Calculated properties

Ga substituting for Ge or Si at the CoSi2(001)/Si0.5Ge0.5(001) interface (0.81×10¹⁴ per cm²) was studied in DFT-r2SCAN (remark: another sort of site lies lower; the contact is strongly strained; an idealized interface; this method failed its lab check), where its impurity segregation energy (interface minus bulk Si0.5Ge0.5) equals -0.36 eV and its impurity segregation energy (interface minus bulk CoSi2) equals -0.62 eV.
Within DFT-r2SCAN, Sb in place of Si at the interface of TiSi(111) on Si(001) (1.12×10¹⁴ per cm²) (remark: the reference site may not be converged; an idealized interface; this method failed its lab check) is found to have a dopant segregation energy (interface minus Si bulk) of -0.86 eV, an impurity segregation energy (interface minus bulk TiSi) of -1.57 eV and an E(impurity in TiSi) − E(impurity in Si) of 0.72 eV.